{"compound": "boundary in a bicrystal of WC-type TaN twinned on (50-51)", "method": "r²SCAN", "remark": "a lower structure may exist", "shortest N–N interatomic distance [angstrom]": 2.58, "smallest distance between an nitrogen atom and any tantalum atom [angstrom]": 2.07, "shortest Ta–Ta interatomic distance [angstrom]": 2.79}